Computed values

At the r2SCAN meta-GGA level, (110) cleavage of CaF₂ in Fm3̄m (cubic fluorite lattice, fracture between atomic layers initially separated by 1.92 Å, both terminating layers containing calcium and fluorine) (remark: on a k-mesh that may miss the band edges) shows a calculated band gap (at a rigid opening of 1.05 Å) of 6.79 eV, a calculated band gap (at a rigid opening of 1.4 Å) of 6.34 eV, a calculated band gap (at a rigid opening of 1.9 Å) of 5.90 eV, a calculated band gap (at a rigid opening of 2.6 Å) of 5.56 eV and a calculated band gap (at a rigid opening of 3.6 Å) of 5.48 eV.

According to HSE06 on r2SCAN+rVV10 geometries, vacancy-compensated Sr-doped Pca2₁ HfO₂, Sr on 3.12% of cation sites and vacancies on 1.56% of O sites (epitaxial constraint: polar phase (001), biaxial strain 0%, orientation of lowest energy for this phase, 1 SQS, Hf₃₁SrO₆₃) (remark: not checked against measurements) has a highest filled level relative to the polar Pca21 film's (aligned at the anions) of 0.00 eV and a lowest empty level relative to the polar Pca21 film's (aligned at the anions) of 0.00 eV.

At the a collision-limit estimate on PBE0-D3(BJ) level, the gas-phase reaction SiH2(NMe2)2 → SiH2(NMe2) + NMe2 (remark: not checked against measurements) shows a log10 of an upper bound on the high-pressure rate constant in s⁻¹ (200 °C) of -20.2, a log10 of an upper bound on the high-pressure rate constant in s⁻¹ (300 °C) of -13.1 and a log10 of an upper bound on the high-pressure rate constant in s⁻¹ (400 °C) of -8.2.

According to RPBE, NO on the bare iridium (111) surface (molecularly adsorbed at 0.98 per nm²) has a shortest bond from adsorbate N to surface Ir of 2.08 Å.

According to LAK on r2SCAN geometries, an In atom (bonded to 5 O; 3.59 Å from the defect) at an O vacancy holding two H (charge +2; as one H on metal and a hydroxyl; the missing O was bonded to 3 In and 1 Zn; nearest metals In at 2.1 Å, In at 2.1 Å, In at 2.6 Å, Zn at 2.7 Å and In at 3.6 Å) in amorphous InGaZnO_x (In/Ga/Zn molar ratio 5/1/3) (remark: such values missed their lab check, which had only other elements; a learned potential made the glass; includes a lasting rearrangement of the glass) has a quadrupole coupling C_Q of ¹¹⁵In of -164 MHz.

According to rev-vdW-DF2//r2SCAN+rVV10, GaEt3 adsorbed on fluorinated wurtzite ZnO(10-10), with 11.9 F per nm² (coverage 0.75 per nm², reacted: split into GaC4H10 (on F and O) and C2H5 (on Zn), 1 Ga-C bond opened) (remark: not checked against measurements; the surface is metastable, as it has a lower form; other products may be lower) has a reactive adsorption energy from the gas (negative if exothermic) of -1.65 eV.

At the r2SCAN with half a core hole level, an O atom (of a hydroxyl; neighbours Ga at 2.02 Å (which has 5 O), In at 2.28 Å (6 O), In at 2.33 Å (5 O); H at 0.983 Å; 0.98 Å from the defect) at interstitial H (charge +1; as a hydroxyl; nearest metals In at 2.5 Å, In at 2.7 Å, In at 2.7 Å, Ga at 2.7 Å and Ga at 2.8 Å) in non-crystalline InGaZnO₄ (broadening of 1 eV, energy axis shifted so the ZnO peak matches experiment) (remark: not checked against measurements; a learned potential made the glass) shows a peak cross-section of the O K-edge absorption (1st of 3 peaks) of 1.07 Mb, a peak cross-section of the O K-edge absorption (2nd of 3 peaks) of 1.07 Mb and a peak cross-section of the O K-edge absorption (3rd of 3 peaks) of 0.74 Mb.

At the CCSD(T)//ωB97X-D3(BJ) level, the gas-phase dissociative ionization e⁻ + SiMe2(NEt2) → SiMe2 + NEt2⁺ (rearranged) + 2 e⁻ (remark: not checked against measurements) shows a thermochemical threshold energy at 0 K of 8.01 eV.

According to transition-state theory on r2SCAN+rVV10, (cyclopentadienyl)trimethoxohafnium adsorbed on amorphous Al₂O₃ surface bearing 7.2 OH groups per nm² (in-plane cell area 1.11 nm², pressure of the gas 10 Pa) (remark: not checked against measurements; one patch of a glass that a learned potential made; the slab has a lower form) has a log10 of the equilibrium fractional coverage by the intact molecule, ignoring reactions (250 °C) of -0.5.

According to transition-state theory on rev-vdW-DF2//r2SCAN+rVV10, the reaction O-H* + Hf(NMe2)4 → O-Hf(NMe2)3* + HNMe2 (Hf(NMe2)4 = tetrakis(dimethylamido)hafnium) at a full inhibitor layer of bis(dimethylamino)dimethylsilane (bound by SiMe2(NMe2)2 + H* → SiC4H12N* + C2H7N; 1.7 per nm²), less one molecule per cell, on amorphous HfO₂ surface bearing 6.7 OH groups per nm² (in-plane cell area 1.19 nm², pressure of the gas 10 Pa) (remark: not checked against measurements; one patch of a glass that a learned potential made; other bonds change too; with estimated vibrations) has a log10 of the net rate per site in s⁻¹, ignoring competing reactions (150 °C) of 4.1, a log10 of the net rate per site in s⁻¹, ignoring competing reactions (250 °C) of 4.1 and a log10 of the net rate per site in s⁻¹, ignoring competing reactions (350 °C) of 3.8.

According to r2SCAN meta-GGA, MoSi2 in I4/mmm (C11b structure, under a constant hydrostatic pressure of 4 GPa, in tension along [001], other stresses relaxed, stress and strain counted from the hydrostatic state) (remark: not checked against measurements; in r2SCAN an instability sets in before the peak) has an ideal tensile strength (first peak of the true stress) of 41.6 GPa and an engineering tensile strain at the peak stress of 20 %.

At the scalar-relativistic r2SCAN level, an isolated Cs⁰–La⁰ atom pair (lowest electronic state found, interaction energy divided by the bare nuclear Coulomb repulsion) (remark: not checked against measurements) shows a screening function (0.35 Å apart) of 0.0844, a screening function (0.4 Å apart) of 0.0664, a screening function (0.45 Å apart) of 0.0533, a screening function (0.5 Å apart) of 0.0423, a screening function (0.6 Å apart) of 0.0278 and a screening function (0.7 Å apart) of 0.0197.

At the rev-vdW-DF2 level, subsurface interstitial O under the Si-terminated CoSi2(111) surface (the most weakly bound atom of an adsorbed layer of 10.1 O atoms/nm² (5 per cell), with the others left on the surface, most stable site up to 2.58 Å deep) (remark: the layer reconstructs the surface, and other reconstructions may be lower; metastable, as a structure with a displaced host atom lies over 1 eV lower) shows a largest displacement of a host atom (in the cell, from all its O atoms together) of 2.08 Å and a strain energy of the host lattice (in the cell, from all its O atoms together) of 4.84 eV.

According to B2GP-PLYP-D3(BJ)//ωB97X-D3(BJ), the gas-phase dissociative ionization e⁻ + ZnEt2(AsH3) → ZnEt(AsH3) + C2H5⁺ + 2 e⁻ (remark: not checked against measurements) has a thermochemical threshold energy at 0 K of 10.88 eV.

At the r2SCAN meta-GGA level, an O atom (bonded to 3 In and 1 Ga; 3.60 Å from the defect) at an O vacancy (charge +2; the missing O was bonded to 4 In; nearest metals In at 2.3 Å, In at 2.3 Å, In at 2.5 Å, In at 2.6 Å and Ga at 3.7 Å) in amorphous InGaZnO_x (In/Ga/Zn molar ratio 4/1/1) (remark: not checked against measurements; a learned potential made the glass; without the cell's charged background, about 0.2 eV higher per unit of positive charge; with the core hole its sign may differ) shows an initial-state O 1s binding-energy shift (relative to its element's mean in the defect-free film) of 0.08 eV and an initial-state O 1s binding-energy shift (relative to the same atom without the defect) of 0.19 eV.

At the transition-state theory on optB88-vdW//r2SCAN+rVV10 level, MoCl5 adsorbed on a full inhibitor layer of acetic acid (bound by AcOH → C2H3O2* + ½ H2; 6.8 per nm²) on clean Co(0001) surface (in-plane cell area 1.47 nm², pressure of the gas 10 Pa) (remark: not checked against measurements; each molecule is taken to wait as the bound ion; the adsorbed precursor is ionized, so this holds only at about one per cell; with estimated vibrations) shows a log10 of the equilibrium fractional coverage by the intact molecule, ignoring reactions (400 °C) of -2.5.